Calculated properties

| compound | symmetry | system | method | remark | result |
|---|---|---|---|---|---|
| hydroxylated monoclinic HfO2(-111) with terminal and bridging OH densities of 2.3 and 2.3 nm⁻² respectively | - | band of the antisymmetric Hf-O stretch of O bonded to three Hf and Mo (mixed with the Mo-O stretch of OH bonded to Hf and Mo; the 3rd highest in wavenumber of 3 such; one mode per cell) at the reacting site after the step O-MoF5* + H2O → O-MoF4(OH)* + HF (earlier: MoF6 binds at O-H and loses F as HF), 1.3 nm² cell | r2SCAN+rVV10 | such values missed their lab check in r2SCAN+rVV10; other bonds also changed, which the equation doesn't show; the product may have lower forms; less sure, as it couples to atoms that were held | harmonic vibrational wavenumber ν̃ 469 cm⁻¹; harmonic vibrational frequency upon H-to-D isotopic substitution 465 cm⁻¹ |
| Cl-covered InP(110) at a coverage of 10.9 Cl atoms/nm², starting from the clean surface | - | removal of one surface atom as PCl3(g), 1.47 nm² cell | rev-vdW-DF2//r2SCAN+rVV10 | not checked against measurements; a rebuilt layer, which a real surface needn't reach; an upper bound | E_removal (easiest site found, any ligands from the surface) 2.12 eV |
| thermal atomic layer deposition of W on W(110) from WOF4 and NH3, with WOF4 dosed first | - | doses: 10 Pa for 2 s then 100 Pa for 10 s, with 5 s purges | a mean-field microkinetic model on r2SCAN+rVV10//rev-vdW-DF2 (worse than guessing on published processes) | this model missed its lab check; saturation is unsure, as dense layers rebuild the surface; no growth of W; that may be false, as this functional puts deposition too far uphill; the outcome rests on a by-product's vapour pressure, which is very unsure | net GPC (W, 200 °C) 0.00 atoms/nm² |
| near-interfacial germanium vacancy in a SiO2/Si0.5Ge0.5 heterostructure ((001) orientation, Si0.5Ge0.5 strained to match Si) | - | 3.7 Å into the Si0.5Ge0.5 from interface 1, at a site bonded to 1 Ge + 3 Si | HISS | one site in one model; shallow levels aren't counted | stable charge state q at E_F = E_V (Si0.5Ge0.5) 0.00 e; stable charge state at the CBM of Si0.5Ge0.5 -1 e |
| TiN(001)–amorphous HfO2–TiN(001) junction | - | N atom (bonded to 4 Ti at 2.05 to 2.12 Å and 1 Hf at 2.17 Å; 2.2 Å from the defect's centre; in the electrode's outer plane) at a Ti vacancy (in the electrode's outer plane) in a stack | r2SCAN ΔSCF | atoms' shifts narrowly missed their lab check; one small model of the interface; the stack has a lower, rebuilt form | N 1s chemical shift relative to the same atom in the absence of the defect -0.74 eV |
| the reaction SiH3Cl* → SiH3* + Cl* on Si-terminated CoSi2(111) precovered with 3.4 (EtCp) per nm² | - | 1.49 nm² cell | optB88-vdW//rev-vdW-DF2 | not checked against measurements; the layer rearranges into a lower form than its reference; the surface itself rearranges; the layer has a lower arrangement that the search missed | surface reaction energy ΔE, each adsorbate in its own cell -0.41 eV |
| HZO | #7 | N–Sc defect pair (N_O–Sc_Hf), an ordered alloy, in its lowest form at each charge | DFT-r2SCAN | the supercell may bias an open shell's anisotropy; not checked against measurements | rate of change of the formation energy with equibiaxial tensile strain in (001), charge +1, Fermi level at the top of the valence band -32 meV/%; formation energy change per unit tensile strain under [100] uniaxial stress, q = +1, E_F at the valence band maximum 24 meV/% |
| 3C-SiC (space group F-43m) with 1.56% of the Si atoms replaced by Pb (7.6×10²⁰ cm⁻³) | - | periodic array of neutral dopants, at the undoped r2SCAN lattice, no spin-orbit coupling | LAK on r2SCAN geometries | not checked against measurements | conduction band velocity renormalization v/v_undoped at the nominal Fermi level for one electron per dopant (corrected for Brillouin-zone folding) 0.99; conduction-band unfolding weight at the nominal Fermi energy for one electron per impurity 98 %; Pb character of the CB (at E_F for 1 e⁻ per dopant) 1.3 %; projection of the pristine host conduction band onto the atom the dopant replaces, at the Fermi energy assuming one electron per dopant 1.2 % |
| wurtzite aluminum nitride | - | Li–vacancy defect pair (Li_Al–V_N), charge 0, spin 1/2, about Cs symmetry, nucleus: Li with 3 N at 1.94 to 1.96 Å, part of the defect, 3.42 Å from the atom with the most spin | DD-PBE0 on HSE06 geometries | - | ⁷Li Fermi contact coupling A_iso 0.00 MHz; anisotropic ⁷Li hyperfine constant b (A∥ = a + 2b) 1.53 MHz; ⁷Li quadrupole coupling constant (QCC) -0.41 MHz; N↑ − N↓ in the atom's Voronoi cell 0.076 electrons |
| InAs (110) surface, otherwise clean | - | reaction SiH3* → SiH2* + H* (decomposition of an adsorbed fragment; the group's H moves to a surface In atom that is two bonds from its site, and its Si atom bonds to a surface As atom that is bonded to its site) at two bonded surface atoms (In-SiH3 and As-H), 1.57 nm² cell | transition-state theory on rev-vdW-DF2//r2SCAN+rVV10 | r2SCAN+rVV10 missed its lab check on barriers | log10 of k in 1/s for the activated step at a temperature of 400 °C 1.1; log10 of k in 1/s for the activated step at a temperature of 550 °C 3.1; log10 of k in 1/s for the activated step at a temperature of 700 °C 4.4 |
| 4H-silicon carbide | - | Si–vacancy defect pair (Si_C–V_C), on the quasi-cubic site of C and the quasi-cubic site of C, net spin 1 μB at charge -1 and 0 μB at charge -2 | HISS | the same atoms are lower as another defect; it has rearranged away from the named sites; such values missed their lab check | reorganization energy in charge state -1, from the optimized geometry of charge state -2 0.60 eV; reorganization energy in charge state -2, from the optimized geometry of charge state -1 0.98 eV |
| β-Si3N4(0001) with 6.0 NH2/nm² and 6.0 NH/nm² | - | band of the N-H stretch of NH bonded to two Si (one mode per cell) at the reacting site after the step N-H* + HfCl4 → N-HfCl3* + HCl, 1.5 nm² cell | DFT-PBEsol | not checked against measurements; the product may have lower forms | infrared intensity per cell for polarization perpendicular to the surface 3.1 km/mol |